First-principles data

| crystal | space group | case | method | remark | result | observed |
|---|---|---|---|---|---|---|
| 9R-barium manganite | - | - | r²SCAN+U | - | largest atomic moment 2.57 μB; magnetisation 0.00 T; lead of parallel spins over the best other order -64 meV per magnetic atom | BaMnO3 (hexagonal, P63/mmc): ordered moment = 3 μB (for Mn, 1.8 K) |
| RuSc2Si2 | C2/m, #12 | compare: mixture | BEEF-vdW | - | formation energy in BEEF-vdW -0.855 eV per atom; spread of the formation energy over BEEF-vdW's ensemble 0.103 eV per atom; spread of the energy above the mixture of its competing phases 28 meV per atom; share of the ensemble in which it lies below the mixture of its competing phases 27 % | - |
| TaCr15Ca16O48 | P-1, #2 | - | r²SCAN+U | - | volume 10.6 Å³/atom | - |
| rubidium hexachloroantimonate(V) | C2/c, #15 | - | DFT-HSE06 | - | calculated band gap 3.40 eV | - |
| CuCa3Sr | P2_1/m, #11 | (101) face | DFT-r2SCAN | - | work function 2.86 eV | - |
| ε-tricopper antimonide | Pmmn, #59 | - | DFT-r2SCAN | - | shear modulus 26 GPa; Young's modulus 71 GPa | - |
| In2Cu2TeS3 | C2, #5 | - | r²SCAN+rVV10 | - | net moment 0.00 μB/atom | - |
| TlY(BO3)2 | R-3 | (10-14) surface | DFT-r2SCAN | - | ionization energy 6.65 eV | - |
| stillwellite-type BaBAsO5 | - | - | DFT-HSE06 | - | calculated least direct gap 5.82 eV | - |
| Pd4Ca3P4 | Pmmm, #47 | - | DFT-r2SCAN | - | bulk modulus 104 GPa | - |
| PbRb2O2 | P-1, #2 | - | DFT-HSE06 | - | calculated least direct gap 2.70 eV; calculated band gap with spin-orbit coupling 2.69 eV | - |
| Au3Dy3P4 | I-43d, #220 | - | DFT-r2SCAN | - | energy of formation -0.91 eV/atom | - |
| La2Mn2O3Se2 | I4/mmm | - | DFT-r2SCAN | - | net moment 0.00 μB/atom | - |
| BeCaO2 | I-42d, #122 | (110) face | DFT-r2SCAN | - | ionization energy 4.69 eV | - |
| strontium metavanadate | Pnma, #62 | - | DFT-HSE06 | - | energy of formation -2.66 eV/atom | - |
| Sc3AsTe2 | C2/m, #12 | - | DFT-r2SCAN | - | shear modulus 45 GPa; Young's modulus 111 GPa | - |
| chalcopyrite copper aluminum disulfide | - | - | DFT-r2SCAN | - | energy of formation -0.98 eV/atom | - |
| InO | I4/mmm | - | a search for hops corrected in HSE06 (with a learned potential, which alone relaxed some or all structures) | - | migration barrier for interstitial Cu along the easiest path, by HSE06 0.282 eV | - |
| Zr5Se4 | I4/m | - | DFT-r2SCAN | - | net moment 0.00 μB/atom | - |
| GaZr16Si7 | I422, #97 | - | DFT-r2SCAN | - | energy of formation -0.79 eV/atom | - |
| LaCuGa3 | I4mm | - | DFT-r2SCAN | - | density 7.18 g/cm³; energy above competing phases -33 meV/atom; cohesive energy 3.88 eV/atom; states at Fermi level 0.31 per eV per atom | - |
| Ti8C4N | R-3m, #166 | (0001) face, slab: large | BEEF-vdW, on RPBE's structures | - | adsorption energy of H by BEEF-vdW -1.29 eV | - |
| PtMg2Ca | Cmcm, #63 | - | r²SCAN+rVV10 | - | shear modulus 24 GPa; Young's modulus 63 GPa | - |
| Sr3Ga2O6 | P21 | (301) surface | DFT-r2SCAN | perhaps lowered by a distortion | surface energy 0.80 J/m2 | - |
| BaGa2B2O7 | Cmcm | - | DFT-HSE06 | - | calculated least direct gap 6.12 eV | - |
| HgAg2GeO4 | Fmm2, #42 | (010) face | DFT-r2SCAN | - | surface energy 0.47 J/m2 | - |
| CuAu-I-type PdMn | - | (101) face | DFT-r2SCAN | - | work function 4.67 eV | - |
| Mg2GeO4 | Fd-3m | ion: Cu, by: interstitial, directions: 1 | r²SCAN (on a learned potential's structures, which DFT didn't relax again where its forces were small, with any size correction from that potential's own relaxations) | - | migration barrier for interstitial Cu along the easiest path 0.21 eV | - |
| AgGeSiP3 | Cm, #8 | (010) face | the study of adsorption in HSE06 (starting from r²SCAN's structures) | - | adsorption energy of O by HSE06 0.05 eV | - |
| Fe5Co | Cmmm | interstitial O | DFT-r2SCAN | with a doubt in its output | binding energy of one added O atom 1.15 eV | - |
| AlZr2N MAX phase | - | - | DFT-PBEsol | - | volume 16.1 Å³/atom | - |
| WCoSmNaO6 | P2_1, #4 | - | a search for hops corrected in HSE06 (with a learned potential, which alone relaxed some or all structures) | - | migration barrier for interstitial Cu along the easiest path, by HSE06 0.683 eV | - |